Simulation summary

tetragonal NbW₅V₂ intermetallic (I4/mmm, No. 139); PET-OMAD-S (machine-learned potential); heat of formation 0.0 eV per atom
tetragonal Mg₂SiTe₄ (I4̄2m, No. 121); DFT (r2SCAN); frequency of the lowest Γ-point optical mode (negative values denote imaginary frequencies) 47.09 cm⁻¹; average ε∞ 5.737; long-wavelength refractive index n∞ averaged over polarisation directions 2.395; refractive index difference ne − no 0.014
trigonal Mg₂CdHgTe₄ (magnesium cadmium mercury telluride) (P3m1, No. 156), +1% equibiaxial strain in (0001); SevenNet-l3i5+D3(BJ) (machine-learned potential) (remark: without LO-TO splitting); highest Γ-point phonon frequency 240 cm⁻¹
orthorhombic Cs₂AuAs (cesium gold arsenide) (Cmcm, No. 63), +1.5% equibiaxial strain in (001); DFT (PBEsol) (remark: doubtful); static dielectric constant 14
rhombohedral NaH₃N₃C₃O₃Cl (R3m, No. 160), -2.25% biaxial strain in (0001), no Poisson relaxation; evGW@r²SCAN (remark: doubtful: the step to a band edge, which was taken from another method's bands, may not hold here); calculated band gap 9.5 eV
tetragonal MnFe₂Co₃ intermetallic (P4/mmm, No. 123), -2.4% equibiaxial strain in (110); DFT (PBEsol); DOS near EF (about ±0.2 eV) 0.667 states/eV per atom; spin polarization near the Fermi level 10.57 %; highest spin moment of any atom 2.873 Bohr magnetons; strain energy per atom 19.29 meV/atom; average in-plane stress (tensile positive) -11.81 GPa
CuNbAl2 (P4/mmm); hybrid DFT (HSE06) (remark: doubtful: it includes the strain energy of another functional's geometry); heat of formation -0.4 eV per atom
tetragonal lutetium monotelluride (P4/nmm, No. 129); DFT (r2SCAN); volumetric mass density 9.192 g/cm3; mean NN distance 3.008 Å; lattice constant a 4.119 Å; unit cell dimension c 6.444 Å; average distance from the Lu site to its 10 nearest neighbors 3.324 Å